When SnPbGeSiO8 (P2) is calculated with SevenNet-l3i5 (machine-learned potential), the bulk modulus K is 178 GPa.
We ran PET-OMat-S+D3(BJ) (machine-learned potential) on W2MoS3Se3 (Cm) and found that its bulk modulus K is 56 GPa.
When Ti4Ni4GeSi3 (Pm) is calculated with PET-OMat-S (machine-learned potential), the bulk modulus K is 163 GPa.
When Hf2TiC3 (P-3m1) is calculated with PET-MAD-S 1.6 (machine-learned potential), the bulk modulus K is 222 GPa.
We ran PBE+D3(BJ) on B1 CdO and found that its bulk modulus K is 140 GPa. Experiment gives it a bulk modulus of 148 GPa (monteponite, 298 K, isothermal, K' fixed at 4).
We ran PBEsol on Sc2TaNbO8 (Immm) and found that its bulk modulus K is 201 GPa.
We ran GFN1-xTB (tight binding) on ordered AlAs0.875P0.125 (P3m1) and found that its bulk modulus K is 67 GPa.
When In4AsP2Sb (P-42m) is calculated with PET-MAD-S 1.6 (machine-learned potential), the bulk modulus K is 57 GPa.
When PbSn4Se5 (I4/mmm) is calculated with LDA, the bulk modulus K is 60 GPa.
We ran PET-MAD-S 1.6 (machine-learned potential) on Zn6SeS2Te3 (P31m) and found that its bulk modulus K is 56 GPa.
We ran r2SCAN+D3(BJ) on In2AlGaTe4 (P3m1) and found that its bulk modulus K is 24 GPa.
When AlInGa2O6 (R3) is calculated with MACE-MPA-0 (machine-learned potential), the bulk modulus K is 184 GPa.
We ran MACE-MPA-0 (machine-learned potential) on Mg2GeSiN4 (Pc) and found that its bulk modulus K is 156 GPa.
When LaYTaNbO8 (C2) is calculated with MACE-MPA-0 (machine-learned potential), the bulk modulus K is 128 GPa.
When ordered HgTe0.5S0.5 (P-4m2) is calculated with r2SCAN, the bulk modulus K is 48 GPa.
When Al5GaP3As3 (P31m) is calculated with PBE, the bulk modulus K is 73 GPa.